Simulation summary

According to DFT (LDA), the (010) face of Sc3SiTe2 (space group #12) (6.0 Å film) has a calculated VBM–CBM gap of 0.0 eV.

According to MS-PBEl, the (100) face of AuAg2Sn (space group #119) (6.5 Å film) (remark: doubtful: it includes the strain energy of another functional's geometry) has a γ_surf of 0.7 J/m².

At the PBEsol+DMFT level, Hf2TiV2N5 (space group #160) shows a largest local d moment surviving at long times in the paramagnet of 1.284 Bohr magnetons and a largest unscreened (instantaneous) d-shell local moment of 2.112 Bohr magnetons.

According to DFT-PBEsol, BaPtAl2 (space group #160) has a V/N of 25 Å3/atom.

At the DFT-PBEsol level, Ge substituting for Nb in Nb3Ir (space group Pm-3n) (1 in 24) shows a density of electronic states g(E) within roughly 0.4 eV on either side of the Fermi level of 0.739 states/eV per atom.

According to hybrid DFT (HSE06), the (100) face of Pd4Cu5 (space group #139) (8.0 Å film) has a calculated VBM–CBM gap of 0.0 eV.

According to DFT (r2SCAN), the (110) face of BaGaTaO5 (space group #15) (10.7 Å film) has an electron affinity χ of 1.4 eV.

According to hybrid DFT (HSE06), TaZn (space group #129) has a V/N of 17 Å3/atom.

According to DFT (LDA), a neutral S vacancy (site 2 of 8) in VW2TaS8 (space group P3m1) (36-atom cell) has a density of electronic states g(E) within roughly 0.4 eV on either side of the Fermi level of 0.345 states/eV per atom and a largest atomic spin magnetic moment of 0.003 Bohr magnetons.

According to mBEEF, neutral V_Ag in Pd7Ag (space group #225) (32-atom cell) has a density of electronic states g(E) within roughly 0.4 eV on either side of the Fermi level of 1.320 states/eV per atom.

According to DFT-PBEsol, the (001) face of CuBiO3 (space group #14) (12.6 Å film) has a calculated lowest direct bandgap of 0.428 eV.

At the hybrid DFT (HSE06) level, Sn_Ge (site 2 of 3) in calcium metagermanate wollastonite (1 in 6) shows a calculated max. energy gap near EF of 4.982 eV and a calculated gap between the highest occupied and lowest unoccupied levels of 4.982 eV.

At the DFT (r2SCAN) level, Zr3GaN (space group #63) shows an E_f of -1.2 eV/atom.

According to DFT-PBEsol, the (110) surface of ZnIn8 (space group I4/mmm) (14.0 Å film) has an average nearest-neighbor distance ⟨dNN⟩ of 3.160 Å, a film thickness t from the outermost nuclear positions of 11.49 Å and a closest atom–atom distance of 3.123 Å.

According to hybrid DFT (HSE06), HfTi2Ga2 (space group #127) has a C33 of 192.6 GPa, a C44 of 112.6 GPa and a Poisson's ratio (Voigt–Reuss–Hill average) of 0.216.

According to DFT (r2SCAN), neutral Co_i in Co9Se8 (space group #139) (34-atom cell, Co-rich) (remark: doubtful: it includes the strain energy of another functional's geometry) has a formation energy E_f of 1.2 eV.

According to DFT (r2SCAN), Bi_Te (site 1 of 3) in MgTe (magnesium telluride) (space group #160) (1 in 21) has a total spin moment ms of the cell of 1 Bohr magnetons and a largest atomic spin magnetic moment of 0.319 Bohr magnetons.

At the DFT (r2SCAN) level, the (110) face of MgHgSe2 (space group #122) (4.2 Å film) shows a γ_surf of 0.3 J/m².

At the HISS level, Ta9Co2S6 (space group #189) shows a density of electronic states g(E) within roughly 0.4 eV on either side of the Fermi level of 0.334 states/eV per atom.

According to hybrid DFT (HSE06), neutral S_Ag in Na2AgAsS4 (space group #82) (32-atom cell) has a calculated gap between the highest occupied and lowest unoccupied levels of 0.982 eV, a total spin moment ms of the cell of 1 Bohr magnetons and a largest atomic spin magnetic moment of 0.172 Bohr magnetons.

At the MACE-MPA-0 (machine-learned potential) level, neutral V_C (site 3 of 4) in Zr7TaC4N4 (space group #6) (32-atom cell, from the pure elements) shows a formation energy E_f of 1.0 eV.

At the TM level, the (110) face of BaPdIn (space group #12) (8.8 Å film) shows a calculated VBM–CBM gap of 0.0 eV.

At the DFT (r2SCAN) level, a neutral Ta vacancy in Ta2Pd (space group Fmmm) (27-atom cell) shows a mean outward relaxation of the nearest neighbours around the defect of -0.044 Å and a displacement d_max of the most displaced host atom of 0.133 Å.

According to DFT (r2SCAN), Ti3SiO8 (space group Cm) has a cell parameter a of 11.94 Å, a lattice parameter b of 3.654 Å and a length of lattice vector c of 6.414 Å.